With DFT-PBEsol, we obtain for BaAgGa3 (space group Fmm2) a density of states within about 0.4 eV of the Fermi energy of 0.436 states/eV per atom. With DFT-r2SCAN, we obtain for Au4In2La5Y (space group I4mm) (remark: doubtful: the average over energy may be far from the value at the Fermi level itself, and can even change the other way) a density of states within about 0.4 eV of the Fermi energy of 0.802 states/eV per atom.